Simulation summary

formula; case; method; remark; result
methylated amorphous SiO2 with 2.8 × 10¹⁴ Si-CH3/cm² and 1.4 × 10¹⁴ OH/cm² (SiOCH model); reaction CF3COOH → O2CCF3* + H* (opening one of the surface's Si-O bonds), 1.45 nm² supercell; r2SCAN+rVV10; "one patch of a glass that a learned potential made; the slab may have a lower form"; "d_TS(H–O) of the bond formed in the reaction 0.99 Å; d_TS(O–Si) of the bond formed in the reaction 1.77 Å; O–H separation at the saddle point for the bond that breaks 1.66 Å; O–Si separation at the saddle point for the bond that breaks 2.29 Å; lower bound on ν_imag of the transition state 105 cm⁻¹"
a-InGaZnO4 at a low density of 5.53 g/cm³; Zn atom (bonded to 4 O at 1.88 to 2.05 Å), quenched sample no. 8, free of defects; r2SCAN meta-GGA; "such values missed their lab check; a learned potential made the glass"; "⁶⁷Zn quadrupolar coupling constant C_Q 22.9 MHz; quadrupole asymmetry parameter η 0.61"